{"formula": "ordered In0.4Ga0.6N", "sg": "#160", "xc": "r2SCAN", "lattice constant a [Å]": 3.322, "lattice constant c [Å]": 41.07, "density [g/cm³]": 6.460, "mean distance to the nearest neighbour [Å]": 1.995}
{"formula": "AgO4Sr2", "sg": "#139", "xc": "PBE", "lattice constant a [Å]": 4.097, "lattice constant c [Å]": 12.47, "density [g/cm³]": 5.508, "mean distance to the nearest neighbour [Å]": 2.157, "shortest distance from Sr to its first shell of neighbours [Å]": 2.424, "longest distance from Sr to its first shell of neighbours [Å]": 2.912}
{"formula": "Ga2TeSe", "sg": "Fmmm", "xc": "PBE", "lattice constant a [Å]": 6.567, "lattice constant b [Å]": 11.33, "lattice constant c [Å]": 11.44, "density [g/cm³]": 5.402, "mean distance to the nearest neighbour [Å]": 2.725}
{"formula": "Co5Pd3", "sg": "#187", "xc": "PBE", "lattice constant a [Å]": 2.640, "lattice constant c [Å]": 16.88, "density [g/cm³]": 10.01, "mean distance to the nearest neighbour [Å]": 2.524}
{"formula": "C5Nb2V2W", "sg": "#166", "case": "-2% biaxial strain in the (0001) plane", "xc": "PBEsol", "lattice constant a [Å]": 2.989, "lattice constant c [Å]": 37.82, "density [g/cm³]": 9.048, "mean distance to the nearest neighbour [Å]": 2.116, "shortest distance from C to its first shell of neighbours [Å]": 2.064, "longest distance from C to its first shell of neighbours [Å]": 2.204}
{"formula": "GaK2Li3O4", "sg": "#14", "xc": "PBE", "lattice constant a [Å]": 5.593, "lattice constant b [Å]": 8.909, "lattice constant c [Å]": 11.04, "density [g/cm³]": 3.016, "mean distance to the nearest neighbour [Å]": 2.078, "β of the conventional cell [°]": 111.4}
{"formula": "Pb2CaCl6", "sg": "I4/mmm", "xc": "PBE", "lattice constant a [Å]": 5.566, "lattice constant c [Å]": 17.74, "density [g/cm³]": 4.032, "mean distance to the nearest neighbour [Å]": 2.790}
{"formula": "InVSe4", "sg": "P3m1", "case": "spins ferromagnetic", "xc": "PBE+D3(BJ)", "lattice constant a [Å]": 3.494, "lattice constant c [Å]": 24.43, "density [g/cm³]": 6.192, "mean distance to the nearest neighbour [Å]": 2.627}
{"formula": "AuCuV2O4", "sg": "P-6m2", "case": "at 15 GPa", "xc": "PBE", "lattice constant a [Å]": 2.737, "lattice constant c [Å]": 12.94, "density [g/cm³]": 8.430, "mean distance to the nearest neighbour [Å]": 1.950, "mean distance from the O site to its 4 nearest neighbours [Å]": 1.987}
{"formula": "Al8Cr4Lu", "sg": "#139", "case": "at 4 GPa", "xc": "PBEsol", "lattice constant a [Å]": 8.697, "lattice constant c [Å]": 4.955, "density [g/cm³]": 5.306, "mean distance to the nearest neighbour [Å]": 2.564, "mean distance from the Cr site to its 10 nearest neighbours [Å]": 2.546}
{"formula": "CuGaO6Ti2", "sg": "#146", "case": "-0.8% uniaxial strain along [1-100]", "xc": "PBE", "lattice constant a [Å]": 5.087, "lattice constant c [Å]": 13.91, "density [g/cm³]": 5.163, "mean distance to the nearest neighbour [Å]": 1.915, "shortest distance from Ga to its first shell of neighbours [Å]": 1.965, "longest distance from Ga to its first shell of neighbours [Å]": 2.116}
{"formula": "Cr3LiO8", "sg": "#58", "case": "spins ferromagnetic", "xc": "r2SCAN", "lattice constant a [Å]": 6.223, "lattice constant b [Å]": 8.204, "lattice constant c [Å]": 5.447, "density [g/cm³]": 3.474, "mean distance to the nearest neighbour [Å]": 1.690}